First-principles data

## ordered LiScAuIn0.5Al0.5 in P-4m2, 197Au Mössbauer spectrum
r2SCAN meta-GGA results
Au quadrupole splitting: -0.87 mm/s
principal EFG component Vzz at the Au site: -7.20 ×10²¹ V/m²
asymmetry parameter η of the Au EFG tensor: 0.96

## Ac2BrIr in R-3m, 193Ir Mössbauer spectrum
r2SCAN+rVV10 results
Ir quadrupole splitting: -1.83 mm/s
principal EFG component Vzz at the Ir site: -11.9 ×10²¹ V/m²
asymmetry parameter η of the Ir EFG tensor: 0.00